First-principles data

PBEsol+D3(BJ)-ATM+SOC run on AgCsPo in #129, biaxially strained by +3% in the (001) plane finished: energy relative to the unstrained structure = 5.692 meV/atom, ⟨σ∥⟩ (tension positive) = 0.871 GPa
bond-order (force field) run on zincblende cadmium selenide in #216, uniaxial strain ∥ [110]: -3% finished: energy relative to the unstrained structure = 5.177 meV/atom, σ_uniaxial (tensile > 0) = -2.017 GPa